Computed values

With HSE06, we obtain for an O vacancy near the interface of a SiO2 layer on top of Si3N4 (distance to interface 2 = 4.1 Å, in a-SiO2, Si coordination number 2) (remark: one site in one model; a metastable level; this method missed its lab check; includes rebonding) a vertical level above valence band of amorphous Si3N4 (charge +1 to 0) of 4.20 eV, a relaxation energy after the vertical transition (charge +1 to 0) of 2.22 eV and a mass-weighted displacement ΔQ between the charge states (+1/0) of 15.4 amu^½ Å.